Computed values

reaction IrH2F2(g) + e⁻ → IrHF2(g) + H⁻(g) by PBE0-D3(BJ)//ωB97X-D3(BJ) (remark: not checked against measurements) → Eth (thermochemical, 0 K) 1.91 eV
AlHCl adsorbed on Al-terminated Al3Ti(110) by rev-vdW-DF2 → sum of net atomic Bader charges over the adsorbate -0.71 e, adsorption-induced work function change at a coverage of one adsorbate per 1.4 nm² 0.38 eV, largest harmonic frequency of the adsorbed species 1283 cm-1